Simulation summary

| Formula | Symmetry | System | Theory | Remark | Surface energy [J/m²] |
|---|---|---|---|---|---|
| NiSi2 | Fm-3m | (111) surface, 15.7 Å film | AM05 | doubtful: it includes the strain energy of another functional's geometry | 1.20 |
| ordered Ta0.5Nb0.5C | P-6m2, no. 187 | (11-20) surface plane, 6.1 Å thick film | DFT-PBEsol | doubtful: it includes the strain energy of another functional's geometry | 2.81 |
| RuCoSi2 | P21, no. 4 | (100) surface plane, 13.7 Å thick film | MACE-MPA-0 (machine-learned potential) | - | 2.37 |
| SrCaOsH6 | F-43m, no. 216 | (110) surface plane, 10.4 Å thick film | DFT-PBEsol | - | 0.76 |